Calculated properties

trigonal CoPdSb2 in P-3m1 was studied in r2SCAN+rVV10, where its bulk modulus equals 125 GPa.